First-principles data

formula  space group  method  frequency of the most intense IR-active phonon [1/cm]  integrated molar absorption coefficient of the strongest IR band [km/mol]  sum of IR intensities [km/mol]  largest ωLO among the polar modes [1/cm]
BaTb2O4  Pnma  r2SCAN  243  1969  5704  579
Sb6O7(SO4)2  Ccc2  r2SCAN  466  1818  22212  1209
ScAlTe3  Ama2  r²SCAN+rVV10 and r²SCAN  177  513  1814  361
GaSb3(PO4)6  R3  r2SCAN  1003  7754  28549  1324
SnS2  R-3m  r²SCAN+rVV10 and r²SCAN  209  1094  1132  362
ZrS3  P21/m  r²SCAN+rVV10 and r²SCAN  242  683  1050  537
Gd3InO6  Cmc21  r²SCAN and HSE06  272  1793  7678  646
MgSc2HfS6  R3  r2SCAN  266  2312  8284  396
BaCo(PO4)2  R-3  r²SCAN+U and HSE06  941  7228  12698  1117
BaMgCrF7  P21/c  r²SCAN+U and HSE06  513  543  2744  639
BaTi2(P2O7)2  C2/c  r²SCAN+U and HSE06  1093  3382  19033  1241
niocalite (Ca7NbSi4O17F)  -  r2SCAN  961  1190  21364  1075
GeTeSe  P1  r²SCAN+rVV10 and r²SCAN  196  181  475  291
beta-B2O3  -  r2SCAN  835  1424  5661  1537
NiIn2GeO6  R3  r²SCAN+U and HSE06  461  2357  6875  678
CrGeSbO6  P42nm  r²SCAN+U and HSE06  511  2423  7408  808
BaNdGaO4  P212121  r2SCAN  305  435  5114  709
InAsO4·H2O  P-1  r2SCAN  3385  2088  7446  3435
Sr2GeP2  P21/c  r²SCAN+rVV10 and r²SCAN  381  463  2044  407
Sr2MnAs2  Ibam  r²SCAN+rVV10 and PBEsol+U  121  235  1157  237
BaAg2O2  I41/amd  r2SCAN  493  767  2091  570
Ba4OI6  P63mc  r²SCAN+rVV10 and r²SCAN  290  1040  2265  318
Ca2ZrWO6  P21/c  r²SCAN+U and HSE06  523  1448  11896  721
Ca2HfO4  Pbca  r2SCAN  260  1072  6376  681